Calculated properties

Sr₂(BH₄)I₃ (P3m1, no. 156), wavelength: 1064 by at 1064 nm, LDA carried to HSE06's gap by Miller's rule → maximum phase-matched d_eff at 1064 nm 0.00 pm/V, d_eff²/n³ for phase-matched SHG at 1064 nm 0.00 pm²/V², powder SHG coefficient at 1064 nm 3.28 pm/V, maximum second-order NLO coefficient d with the second harmonic co-polarized with the 1064 nm pump 6.23 pm/V
Sc₃Ru₃SiAs₂ (P6̄2m, no. 189) by r2SCAN meta-GGA → ΔHf -1.14 eV/atom